## Sn4As3 in R-3m
PW91 results
remark: doubtful: the average over energy may be far from the value at the Fermi level itself, and can even change the other way
DOS near EF (about ±0.4 eV): 0.346 states/eV per atom

## C6 Hf2 Nb1 Ta3 in Pm, monoclinic, boron incorporated on the carbon sublattice (B_C) (site 2 of 6), 1/12 substitution
PBEsol results
DOS near EF (about ±0.4 eV): 0.280 states/eV per atom

## Mo3VS7Se in Cm
LDA results
DOS near EF (about ±0.4 eV): 0.255 states/eV per atom

## Hf3 S2 Se3 Te3 Zr1 in Cm, monoclinic
r²SCAN+D3(BJ) results
remark: doubtful
DOS near EF (about ±0.4 eV): 0.092 states/eV per atom

## 4Hb-TaSe2, neutral tantalum-site vacancy (V_Ta) (site 1 of 2), calculated in a cell of 36 atoms
PBE+D3(BJ) results
DOS near EF (about ±0.4 eV): 0.588 states/eV per atom

## Al1 In2 N2 P1 in P3m1, trigonal
LDA results
DOS near EF (about ±0.4 eV): 0.069 states/eV per atom

## Hf1 N3 Ti1 Zr1 in P3m1, trigonal, oxygen incorporated on the nitrogen sublattice (O_N) (next to 3 Hf and 3 Zr), 1/12 substitution
PBEsol results
DOS near EF (about ±0.4 eV): 0.355 states/eV per atom

## HfZr4Ti2N7 in Cm, C substituting for N (next to 1 Hf, 2 Ti and 3 Zr), 14.3% C
r2SCAN results
DOS near EF (about ±0.4 eV): 0.338 states/eV per atom

## Nb1 S8 Ta1 W2, 2D sheet
GFN1-xTB (tight binding) results
DOS near EF (about ±0.4 eV): 0.525 states/eV per atom

## tetragonal MoO2, neutral hydrogen at an interstitial site (H_i), calculated in a cell of 24 atoms
PBE results
remark: doubtful
DOS near EF (about ±0.4 eV): 0.948 states/eV per atom
spin polarisation of the electronic states near the Fermi level: 1.69 %
total magnetic moment per cell: 3.967 Bohr magnetons
largest atomic spin magnetic moment: 1.562 Bohr magnetons

## Si7C in P-43m, neutral C vacancy, 32-atom cell
optB88-vdW results
DOS near EF (about ±0.4 eV): 0.252 states/eV per atom

## Al1 C4 Si1 Ta6 in P-6m2, hexagonal, neutral tantalum-site vacancy (V_Ta) (site 2 of 3), calculated in a cell of 48 atoms
PBEsol results
DOS near EF (about ±0.4 eV): 0.329 states/eV per atom

## As2 Pd2 Sr1 in P4/mmm, tetragonal, indium incorporated on the palladium sublattice (In_Pd), doped with 25% indium
r²SCAN+D3(BJ)-ATM results
DOS near EF (about ±0.4 eV): 0.331 states/eV per atom

## C2 Ca3 Sn2 Zr3 in P-4m2, tetragonal, neutral tin antisite on the zirconium site (Sn_Zr) (site 2 of 2), calculated in a cell of 30 atoms
PBE results
DOS near EF (about ±0.4 eV): 0.426 states/eV per atom

## C1 Nb1 Ta1 in P3m1, trigonal
SCAN results
DOS near EF (about ±0.4 eV): 0.302 states/eV per atom

## L12 PtAu3
LDA results
DOS near EF (about ±0.4 eV): 0.449 states/eV per atom
mixing energy relative to Pt and Au in the Fm-3m structure: 35.24 meV/atom

## NbTi3O8 in Cmmm, N substituting for O (site 2 of 3), 6.25% N
LAK results
DOS near EF (about ±0.4 eV): 0.411 states/eV per atom

## Al4 Co2 Ir1 Ni1 in P4/mmm, tetragonal, iron incorporated on the nickel sublattice (Fe_Ni), 1/4 substitution
PBEsol results
DOS near EF (about ±0.4 eV): 0.414 states/eV per atom
spin polarisation of the electronic states near the Fermi level: 8.50 %
largest atomic spin magnetic moment: 0.609 Bohr magnetons

## Al5 Ta3 in Pmmm, orthorhombic, tin incorporated on the aluminum sublattice (Sn_Al) (site 1 of 4), doped with 20% tin
LDA results
DOS near EF (about ±0.4 eV): 0.590 states/eV per atom

## Pt1 Si4 Ti3 in Pm, monoclinic, neutral titanium-site vacancy (V_Ti) (site 2 of 3), calculated in a cell of 32 atoms
PBEsol results
DOS near EF (about ±0.4 eV): 0.558 states/eV per atom

## RuAl in P4/mmm, neutral Ru-on-Al antisite, under -2.4% of biaxial strain in the (001) plane, 32-atom cell
AM05 results
DOS near EF (about ±0.4 eV): 0.789 states/eV per atom

## Ca1 N2 in I4/mmm, tetragonal, neutral nitrogen-site vacancy (V_N), calculated in a cell of 24 atoms
r²SCAN+D3(BJ) results
DOS near EF (about ±0.4 eV): 0.459 states/eV per atom

## Ir1 K1 La1 O4 in I4mm, tetragonal, nitrogen incorporated on the oxygen sublattice (N_O) (next to 1 Ir), doped with 12.5% nitrogen
PBEsol results
remark: doubtful
DOS near EF (about ±0.4 eV): 0.609 states/eV per atom

## C1 Ge5 Si6 in P3m1, trigonal, antimony incorporated on the germanium sublattice (Sb_Ge) (site 1 of 5), 1/15 substitution
LDA results
DOS near EF (about ±0.4 eV): 0.110 states/eV per atom